formula  space group  method  result
Ir1 La2 O2 P2 Pd1  #115  r²SCAN  mean atomic volume 17.8 Å³/atom
Al1 In3 Rh4  #123  r²SCAN  E_form -0.66 eV atom⁻¹
Mn6 P5 Zr3  #59  r²SCAN  J_s 0.22 T; spin polarisation at the Fermi level 10 %
Ag2 Au2 La1  #139  r²SCAN  mean atomic volume 22.1 Å³/atom
In4 Zn1  #139  r²SCAN  optical absorption per unit volume of a small spherical particle in water between 400 and 700 nm 2.9 μm²/μm³; optical absorption per unit volume of a small spherical particle in water between 700 and 1350 nm 0.79 μm²/μm³
Li2Sn  Cmcm  r²SCAN  free-carrier plasma energy without interband screening 3.91 eV; minimum unscreened plasma energy over polarizations 0.97 eV; lowest plasmon energy 12.66 eV; solar-weighted absorptance of an optically thick sample 45 %; T_lum (film thickness 10 nm) 22 %; hyperbolic bandwidth 0.47 eV
Ag1 Au2 Mg1  #59  r²SCAN  Re(ε) at 633 nm -21; dielectric loss factor ε″ at 633 nm wavelength 7.8
YCd2  P6/mmm  r²SCAN  maximum ρλ over the transport axes 16.3 ×10⁻¹⁶ Ω m²; degree of spin polarization of the current 13 %